Q: What does PET-MAD-S 1.6 (machine-learned potential) give for InGa5P6 in R3?
A: The frequency of the lowest Γ-point optical mode (negative values denote imaginary frequencies) is 73.83 1/cm.

Task: estimate the rVV10 result for 1T-VTe2 in P-3m1 (+2.25% shear strain between [1-100] and [11-20]) (remark: without LO-TO splitting).
Answer: top zone-centre optical mode 248 1/cm

Q: What does PET-OMAD-S (machine-learned potential) give for ordered In0.75Ga0.25Bi in P-4m2 (remark: without LO-TO splitting)?
A: The top zone-centre optical mode is 165 1/cm.

Q: What does r²SCAN give for D022 TaAl3 in I4/mmm (-0.5% biaxial strain in the (100) plane)?
A: The density of states N(E) averaged over approximately EF ± 0.2 eV is 0.149 states/eV per atom, the strain energy is 0.725 meV/atom, the half-trace of the in-plane stress tensor (compression negative) is -1.520 GPa and the mean carrier speed at the Fermi energy is 3.423 10⁵ m/s.

Q: What does LDA give for wolframite-type gallium orthoniobate?
A: The formation energy per atom is -2.72 eV per atom.

Q: What does TPSS give for MnPd2In in Fm-3m?
A: The magnetization M is 1.07 μB per atom.

Q: What does GGA-PBEsol give for Sr2PtCo3 in R-3m?
A: The density of states N(E) averaged over approximately EF ± 0.2 eV is 1.218 states/eV per atom, the spin polarisation of the electronic states near the Fermi level is -59.19 %, the G_VRH is 34.85 GPa, the Hill Young's modulus EH is 93.10 GPa, the elastic stiffness constant C11 is 146.2 GPa and the elastic stiffness constant C12 is 79.34 GPa.

Task: estimate the r²SCAN result for YScInN3 in P3m1 ((0001) in-plane biaxial strain of -1%).
Answer: unit cell dimension a 3.306 Å, c-axis length 8.061 Å, mass per unit volume 6.325 g/cc, mean nearest-neighbour (NN) spacing 2.311 Å, shortest Sc–neighbor distance in the first coordination shell 2.263 Å and distance from scandium to the furthest atom in its first coordination sphere 2.316 Å

Q: What does Stillinger-Weber (force field) give for Cd2HgSeS2 in Imm2?
A: The volume per atom is 25.9 Å^3/atom.

Q: What does PBEsol+SOC give for SrCo3O4 in P4/mmm?
A: The density of states N(E) averaged over approximately EF ± 0.4 eV is 1.034 states/eV per atom, the largest atomic spin magnetic moment is 1.638 μ_B and the largest single-atom μ_orb (magnitude) is 0.108 μ_B.

Q: What does r²SCAN give for PbAg2Se2 in P-3m1?
A: The formation energy per atom is -0.33 eV per atom.

Task: estimate the PET-OMAD-S (machine-learned potential) result for CdZn2Se2Te in P3m1.
Answer: elastic stiffness constant C44 18.86 GPa, ν_VRH 0.325, longitudinal wave speed cL in a polycrystal 3.726 km/s, transverse acoustic velocity vT in polycrystalline form 1.899 km/s and Debye temperature ΘD from the average sound velocity 213.7 K

Task: estimate the HLE17 result for Mn2CoAl in F-43m (+1% [001] uniaxial strain, lateral dimensions fixed).
Answer: calculated electronic band gap 0.00 eV

Q: What does GGA-PBEsol give for ordered AgAl0.5Ga0.5SeTe in C2?
A: The bulk modulus B0 is 53 GPa.

Q: What does r²SCAN give for In3Ga3NAs5 in Pmm2?
A: The volume per atom is 23.2 Å^3/atom.

Q: What does HSE give for ordered GaP0.25As0.5Sb0.25 in Pmm2 (remark: doubtful)?
A: The electron effective mass m* is 0.07 m_0.

Q: What does r²SCAN+D3(BJ) give for Ca2PbBr6 in C2/m ((001) in-plane biaxial strain of -1.2%) (remark: without LO-TO splitting)?
A: The top zone-centre optical mode is 234 1/cm.

Q: What does r²SCAN+D3(BJ) give for B19 NbPt (uniaxial [001] strain of +0.8%)?
A: The calculated electronic band gap is 0.00 eV.
When unstrained NbPt (phase not stated) is measured, the band gap is 0 eV (a metal, no gap).

Q: What does vdW-DF-cx give for Y2ZnNiB2N2 in P-4m2?
A: The density of states N(E) averaged over approximately EF ± 0.2 eV is 0.343 states/eV per atom.

Q: What does r²SCAN give for Hf2ZrRh in P4/mmm?
A: The density of states N(E) averaged over approximately EF ± 0.2 eV is 0.870 states/eV per atom and the mean carrier speed at the Fermi energy is 3.631 10⁵ m/s.

Q: What does GGA-PBEsol give for LiSr4B3N6 in Im-3m (remark: doubtful: two programs disagree under PBEsol)?
A: The static dielectric constant is 38.4.

Q: What does GGA-PBEsol give for Pd3FeAg2 in P4/mmm (remark: doubtful: it relaxed to a cell whose proportions differ from the given one's by over 8%; without LO-TO splitting)?
A: The top zone-centre optical mode is 258 1/cm.

Task: estimate the r²SCAN+D3(BJ)-ATM result for ordered Mg0.5Cd0.25Zn0.25Te in Pmm2.
Answer: static dielectric constant 8.8

Q: What does HSE give for Pt2Au3 in R-3m?
A: The volume per atom is 16.4 Å^3/atom.

Q: What does GGA-PBEsol give for ordered Sn0.25Si0.5Ge0.25 in Cm (remark: doubtful: the gap is so narrow that the bands may be crossed or inverted)?
A: The calculated electronic band gap is 0.12 eV.

Task: estimate the LAK result for NaSr4B3N6 in Im-3m.
Answer: formation energy per atom -1.29 eV per atom

Q: What does vdW-DF3-opt2 give for Mg6SeTe5 in R3?
A: The calculated electronic band gap is 2.27 eV.

Q: What does PET-MAD-S 1.6+D3(BJ) (machine-learned potential) give for Po3Se4S2 in P1?
A: The G_VRH is 10.60 GPa, the Hill Young's modulus EH is 27.53 GPa, the highest zone-center phonon frequency of the computed cell is 293.3 1/cm, the enthalpy of mixing ΔH_mix from the C2/m end members PoSe2 and PoS2 is 9.824 meV/atom and the ν_VRH is 0.299.

Q: What does SevenNet-l3i5 (machine-learned potential) give for In3Al3GaSbAs6 in Cm?
A: The formation energy per atom is -0.32 eV per atom.

Task: estimate the r²SCAN+D3(BJ) result for SnMoS4 in R3m (remark: doubtful: the gap is so narrow that the bands may be inverted).
Answer: mh* (harmonic average over directions) 0.840 m_0

Task: estimate the r²SCAN result for LiIrO2 in P-3m1.
Answer: volume per atom 10.3 Å^3/atom

Task: estimate the PET-OMat-S+D3(BJ) (machine-learned potential) result for ordered Sc0.375In0.375Ga0.25N in P2/m.
Answer: frequency of the lowest Γ-point optical mode (negative values denote imaginary frequencies) 68.88 1/cm